Simulation summary

Compound; Space group; Case; Method; Remark; Result
BeS3TeZn3; Cm, no. 8; -; BLYP; doubtful: it includes the strain energy of another functional's geometry; formation energy from the elements -0.8 eV per atom
ordered Rb0.5K0.5AuSe0.5S0.5; Amm2, no. 38; (001) plane strained biaxially by +0.5%; r2SCAN; -; "lowest zone-centre optic mode frequency (negative when imaginary) 26.41 cm-1; average ε∞ 4.323; zero-frequency electronic refractive index (directional average) 2.079"